Simulation summary

Formula  Case  Theory  Remark  Lowest removal energy found among the sites, with any ligands supplied by the surface [eV]
initially adsorbate-free Si(111)-(2×2) with adatoms and rest atoms, bearing 3.9 adsorbed HCl per nm²  removal of one surface atom as SiCl(g), surface area of 1.53 nm² per cell  r2SCAN+rVV10  not checked against measurements; a rebuilt layer, which a real surface needn't reach; an upper bound  6.37